{"compound": "LaAlO3 glass", "system": "reaction La-O + H2 → La-H + H-O of one molecule with one La-O bond, lanthanum–oxygen bond of 2.5 Å taken as representative, attacked lanthanum with 8 O neighbours, leaving oxygen bonded to 1 Al and 3 La at 92°, 98° and 104° to the bond, with the molecule nearby before it reacts", "method": "r2SCAN+rVV10", "remark": "a learned potential made the glass; other bonds change too", "La(attacked)–O(leaving) distance [Å]": 2.49, "La···H separation of the attacked centre and the guest molecule's attacking atom [Å]": 3.44, "distance d(H–H) between the molecule's attacking atom and the atom being transferred [Å]": 0.75, "O(leaving)–H(transferred) distance [Å]": 2.41}